Calculated properties

compound & symmetry & system & functional & remark & result \\
\hline
tetragonal SrRhGe3 & No. 107 & 7.5 GPa & rev-vdW-DF2 & - & density of states within about 0.2 eV of the Fermi level 0.327 states/eV per atom \\
tetragonal CoNiP & No. 129 & - & N12 & - & density of states within about 0.2 eV of the Fermi level 0.238 states/eV per atom; shear modulus (Hill average) 87.94 GPa; Young's modulus (Hill average) 235.7 GPa; elastic constant C11 334.7 GPa; elastic constant C12 192.1 GPa; elastic constant C13 173.9 GPa \\
tetragonal Lu5In & No. 123 & - & vdW-DF2 & - & density of states within about 0.2 eV of the Fermi level 1.188 states/eV per atom \\
rhombohedral BaPd2Si & No. 166 & - & BEEF-vdW & - & density of states within about 0.2 eV of the Fermi level 0.622 states/eV per atom; mean Fermi velocity 5.475 10⁵ m/s \\
cubic Sc6Al2CO & No. 225 & - & HSE06 & - & density of states within about 0.2 eV of the Fermi level 0.418 states/eV per atom; shear modulus (Hill average) 87.40 GPa; Young's modulus (Hill average) 206.4 GPa; elastic constant C11 222.0 GPa; elastic constant C12 50.64 GPa; elastic constant C44 88.56 GPa \\
TiPt2S3Se3 & P3m1 & -4.5% biaxial strain in the (0001) plane, other dimensions held & r²SCAN+rVV10 & - & density of states within about 0.2 eV of the Fermi level 0.115 states/eV per atom \\
trigonal InGaPSb & No. 156 & with the lattice vectors of InGaAsSb & HSE06 & - & density of states within about 0.2 eV of the Fermi level 0.064 states/eV per atom \\
hexagonal Cu3Sn & No. 194 & shear strain of +0.75% between the [1-100] and [11-20] directions & r2SCAN & doubtful & density of states within about 0.2 eV of the Fermi level 0.280 states/eV per atom \\
Sr2Ni2Ru2Si3Ge & C2 & -1.5% biaxial strain in the (001) plane & r²SCAN+rVV10 & - & density of states within about 0.2 eV of the Fermi level 0.349 states/eV per atom; energy relative to the unstrained cell 5.188 meV/atom; mean in-plane stress, positive in tension -3.304 GPa \\
PtPdSi4 & P4/mmm & at 5 GPa & HISS & - & density of states within about 0.2 eV of the Fermi level 0.159 states/eV per atom \\
tetragonal HfZrLi2 & No. 99 & - & rev-vdW-DF2 & - & density of states within about 0.2 eV of the Fermi level 0.651 states/eV per atom; mean Fermi velocity 2.742 10⁵ m/s \\
Mo2SeTe3 & Pm & +3% uniaxial strain along [100], other dimensions held & LDA & - & density of states within about 0.2 eV of the Fermi level 0.402 states/eV per atom; energy relative to the unstrained cell 9.992 meV/atom; uniaxial stress, positive in tension 4.470 GPa \\
CaIn2Sn2 & P-3m1 & on the lattice of CaIn2Ge2 & optB88-vdW & - & density of states within about 0.2 eV of the Fermi level 0.193 states/eV per atom \\
trigonal Ga3AlN3P & No. 156 & - & LAK & - & density of states within about 0.2 eV of the Fermi level 0.037 states/eV per atom \\
cubic LiCu2Ge & No. 225 & - & LDA & - & density of states within about 0.2 eV of the Fermi level 0.221 states/eV per atom; mean Fermi velocity 11.11 10⁵ m/s; shear modulus (Hill average) 49.16 GPa; Young's modulus (Hill average) 129.8 GPa; elastic constant C11 142.0 GPa; elastic constant C12 109.2 GPa \\
trigonal AuCu4In & No. 156 & - & LDA & doubtful & density of states within about 0.2 eV of the Fermi level 0.284 states/eV per atom \\
trigonal HfSeTe & No. 156 & - & v2-sregTM & - & density of states within about 0.2 eV of the Fermi level 0.124 states/eV per atom \\
orthorhombic SrCuZn2In & No. 44 & with the lattice vectors of SrAgZn2In & HSEsol & - & density of states within about 0.2 eV of the Fermi level 0.475 states/eV per atom \\
rhombohedral Nb2B & No. 166 & with the lattice vectors of Zr2B & vdW-DF3-opt2 & - & density of states within about 0.2 eV of the Fermi level 1.174 states/eV per atom \\
Pb4Ge3Si3 & Imm2 & on the lattice of Sn4Ge3Si3 & HSE06 & - & density of states within about 0.2 eV of the Fermi level 0.105 states/eV per atom \\
PtAlF6 & C2/m & - & r2SCAN & doubtful: the average over energy may be far from the value at the Fermi level itself, and can even change the other way & density of states within about 0.2 eV of the Fermi level 0.682 states/eV per atom \\
Ru2Al3 & I4/mmm & -3% biaxial strain in the (110) plane & PBEsol & - & density of states within about 0.2 eV of the Fermi level 0.255 states/eV per atom; energy relative to the unstrained cell 32.70 meV/atom; mean in-plane stress, positive in tension -13.96 GPa \\
tetragonal TiZn2Si & No. 123 & -1% equibiaxial strain in (001) & HSE06 & - & density of states within about 0.2 eV of the Fermi level 0.211 states/eV per atom; mean Fermi velocity 8.352 10⁵ m/s; energy relative to the unstrained cell 2.633 meV/atom; mean in-plane stress, positive in tension -3.011 GPa \\
tetragonal IrIn2 & No. 140 & - & N12 & doubtful & density of states within about 0.2 eV of the Fermi level 0.520 states/eV per atom \\
orthorhombic ScTi2B4 & No. 71 & - & HSE06 & - & density of states within about 0.2 eV of the Fermi level 0.319 states/eV per atom \\
hexagonal Zr2ZnN & No. 194 & - & AM05 & - & density of states within about 0.2 eV of the Fermi level 0.474 states/eV per atom \\
orthorhombic LuCoC2 & No. 38 & - & HSE06 & - & density of states within about 0.2 eV of the Fermi level 0.172 states/eV per atom \\
rhombohedral Al5As2Sb3 & No. 166 & -3% equibiaxial strain in (11-20) & r2SCAN & - & density of states within about 0.2 eV of the Fermi level 0.379 states/eV per atom; mean in-plane stress, positive in tension -4.073 GPa \\
tetragonal YZrC2 & No. 123 & with the lattice vectors of YZrN2 & vdW-DF-cx & - & density of states within about 0.2 eV of the Fermi level 0.381 states/eV per atom; mean Fermi velocity 6.763 10⁵ m/s \\
SrIn3 & R-3m & - & WC & - & density of states within about 0.2 eV of the Fermi level 0.382 states/eV per atom; mean Fermi velocity 7.343 10⁵ m/s \\
trigonal Ti6O & No. 162 & - & LDA & - & density of states within about 0.2 eV of the Fermi level 0.754 states/eV per atom \\
hexagonal TiVS2Te2 & No. 187 & with the lattice vectors of TiMoS2Te2 & r²SCAN+rVV10 & - & density of states within about 0.2 eV of the Fermi level 0.558 states/eV per atom; spin polarisation near the Fermi level 12.43 %; largest spin moment on one atom 1.291 μB \\